Sc4ZrTi6Mn5P8 (Cmm2)
functional: DFT (r2SCAN)
remark: doubtful
mean distance from Mn to its 5 nearest neighbours: 2.582 Å